Calculated properties

YKTe<sub>2</sub>(10-10) surface in R-3m, 12.8 Å thick film / HSE06 hybrid DFT (remark: doubtful) / electron work function 4.34 eV
In<sub>2</sub>Pd<sub>4</sub>La(101) surface in I4/mmm, 13.1 Å thick film / OFR2 / electron work function 4.36 eV
Sn<sub>3</sub>Ni<sub>2</sub>, (0001) film, approximately 11 Å thick, with Co on the outermost Ni sites / DFT (PBEsol) / electron work function 4.03 eV
TcSrO<sub>3</sub>(001) surface in C2/m, 12.3 Å thick film / HSE06 hybrid DFT / electron work function 3.79 eV
PdMnTe<sub>2</sub> in R3m, sheet, 1L nanosheet / PBEsol+SOC (remark: doubtful) / electron work function 4.77 eV
Au<sub>2</sub>PtMg<sub>3</sub>(110) surface in P4/mmm, 9.0 Å thick film / r2SCAN meta-GGA / electron work function 4.10 eV
V3C2 in R-3c, (0001) surface, 9.1 Å film / rev-vdW-DF2 / electron work function 5.32 eV
Mg3Y3CuZn2 in P-62m, (10-10) surface, 12.8 Å film / AM05 / electron work function 2.38 eV
Ag<sub>7</sub>Pd<sub>2</sub>(10-10) surface in P-31m, 4.3 Å thick film / DFT-LDA (remark: doubtful) / electron work function 4.54 eV
PdRu<sub>4</sub>Si<sub>5</sub>(110) surface in P4/mmm, 8.3 Å thick film / r2SCAN meta-GGA / electron work function 4.93 eV
Al<sub>4</sub>Ni<sub>2</sub>HfY(010) surface in Amm2, 6.1 Å thick film / r2SCAN meta-GGA / electron work function 4.18 eV
SnV<sub>7</sub>(100) surface in I4/mmm, 8.5 Å thick film / r2SCAN meta-GGA / electron work function 4.57 eV
AlPt<sub>2</sub>Ba<sub>2</sub>(11-20) surface in R-3m, 8.7 Å thick film / MS0 / electron work function 2.33 eV
Pt6AuCu5 in Immm, (010) surface, 10.9 Å film / r2SCAN meta-GGA / electron work function 5.35 eV
AlZnCuPd, (110) film, approximately 11 Å thick, with In on the outermost Al sites / BEEF-vdW / electron work function 4.65 eV
Pd<sub>2</sub>ZrHf<sub>3</sub>(110) surface in P4mm, 9.3 Å thick film / SCAN+rVV10 / electron work function 3.95 eV
Ga, (010) film, approximately 12 Å thick, with In on the outermost Ga sites / optPBE-vdW / electron work function 4.03 eV
MoWGe<sub>4</sub>(010) surface in Cmmm, 16.4 Å thick film / vdW-DF3-opt2 / electron work function 4.66 eV
Ni<sub>2</sub>Co<sub>3</sub>Fe<sub>2</sub>(100) surface in C2/m, 11.5 Å thick film / HSE06 hybrid DFT / electron work function 3.93 eV
IrTaSi(110) surface in Pnma, 9.7 Å thick film / v2-sregTM / electron work function 4.53 eV
ZnP2 in Pna21, (010) surface, 5.1 Å film / HSE06 hybrid DFT (remark: doubtful) / electron work function 5.03 eV
MoNbN(110) surface in P4/nmm, 8.7 Å thick film / r²SCAN+SOC / electron work function 3.84 eV
Ga<sub>2</sub>Mg<sub>6</sub>N(111) surface in Fm-3m, 19.8 Å thick film / MS-PBEl / electron work function 3.81 eV
MgNiO3 in Pnma, (001) surface, 9.7 Å film / DFT-LDA / electron work function 6.31 eV